First-principles data

According to PBEsol on HSE06 geometries, As_C-Be_C in carbon in Fd-3m, No. 227 (charge 0, spin 1/2, about C3v symmetry, nucleus: C with 4 C at 1.52 to 1.55 Å, 2.71 Å from the atom with the most spin, mean of 3 alike) has a carbon-13 contact hyperfine coupling of 6.74 MHz, a dipolar part of the ¹³C hyperfine interaction, (A∥ − A_iso)/2 of 2.03 MHz and a site spin magnetisation (Voronoi-cell integration) of 0.015 electrons.